Computed values

Zn5MgS3Te3 in P3m1, No. 156, V_{Te}^0 (site 3 of 3), relative to the pure elements, supercell of 36 atoms by DFT-r2SCAN => formation energy E_f 2.49 eV
Sc3C in R-3m, neutral C vacancy, 36-atom cell by DFT-PBEsol => average DOS within approximately ±0.4 eV of the Fermi level 1.238 states/eV per atom